Calculated properties

We ran DD-PBE0 on HSE06 geometries on a hydrogen interstitial paired with a nitrogen substitutional on oxygen in theta-aluminum oxide (charge state -1, total spin 1/2, O site with CN = 3 (avg. O–Al 1.83 Å), point group ≈ Cs) (remark: this charge is never the stable one) and found that its net spin on all the Al atoms is 0.34 electrons, its net spin on all the H atoms is 0.27 electrons, its net spin on all the N atoms is 0.13 electrons and its net spin on all the O atoms is 0.26 electrons.
We ran DD-PBE0 on HSE06 geometries on a zirconium substitutional on aluminum paired with a zirconium substitutional on aluminum in w-aluminum nitride (q = +1, S = 1/2, approximate Cs symmetry) and found that its net spin on all the Al atoms is 0.12 electrons, its net spin on all the N atoms is 0.28 electrons and its net spin on all the Zr atoms is 0.60 electrons.